First-principles data

Task: estimate the r²SCAN+rVV10 result for polar orthorhombic (Pca21) ZrO2 with Bi on 18.8% of the cation sites and compensating vacancies on 4.69% of the O sites (zero pressure, one Zr26Bi6O61 SQS) (remark: a more distorted form of the stress-free polar phase is lower).
Answer: CN_eff(Bi) 5.3, average bond length of Bi 2.285 angstrom, CN_eff(Zr) 6.4, average bond length of Zr 2.136 angstrom, CN_eff(O) 3.2 and average bond length of O 2.150 angstrom

Task: estimate the r²SCAN+rVV10 result for polar orthorhombic (Pca21) ZrO2 with Bi on 12.5% of the cation sites and compensating vacancies on 3.12% of the O sites (zero pressure, one Zr28Bi4O62 SQS).
Answer: CN_eff(Bi) 5.6, average bond length of Bi 2.287 angstrom, CN_eff(Zr) 6.4, average bond length of Zr 2.136 angstrom, CN_eff(O) 3.2 and average bond length of O 2.146 angstrom

Task: estimate the r²SCAN+rVV10 result for Bi-doped monoclinic HfO2 (P21/c) with Bi on 6.25% of cation sites and charge-compensating vacancies on 1.56% of O sites (zero pressure, one Hf30Bi2O63 SQS).
Answer: CN_eff(Bi) 5.9, average bond length of Bi 2.286 angstrom, CN_eff(Hf) 6.7, average bond length of Hf 2.127 angstrom, CN_eff(O) 3.4 and average bond length of O 2.132 angstrom

Q: What does r²SCAN+rVV10 give for a perovskite (SrTiO3)_8 cell with Bi occupying 1 and Li occupying 1 of the Sr positions (most stable configuration found, cell and ions fully relaxed, P4mm symmetry) (remark: not checked against measurements)?
A: The CN_eff(Bi) is 4.4, the largest bismuth shift from the ideal position is 0.51 angstrom, the average Li bond length is 2.075 angstrom, the minimum first-shell bond length R_min of Li is 2.074 angstrom, the CN_eff(Li) is 4 and the largest lithium shift from the ideal position is 1.07 angstrom.

Task: estimate the r²SCAN+rVV10 result for the tetragonal (P42/nmc) phase of HfO2 doped with Bi on 12.5% of cation sites, with 3.12% of the O sites vacant for charge compensation (zero pressure, one Hf28Bi4O62 SQS) (remark: the tetragonal cell is distorted, and is tetragonal only on average).
Answer: CN_eff(Bi) 5.8, average bond length of Bi 2.309 angstrom, CN_eff(Hf) 6.6, average bond length of Hf 2.133 angstrom, CN_eff(O) 3.3 and average bond length of O 2.144 angstrom

Task: estimate the r²SCAN+rVV10 result for the antipolar Pbca phase of Hf0.5Zr0.5O2 with Bi substituted on 12.5% of the cation sites and 3.12% of the O sites vacant for charge compensation (zero pressure, one Hf14Zr14Bi4O62 SQS).
Answer: CN_eff(Bi) 5.9, average bond length of Bi 2.306 angstrom, CN_eff(Hf) 6.7, average bond length of Hf 2.131 angstrom, CN_eff(Zr) 6.5 and average bond length of Zr 2.144 angstrom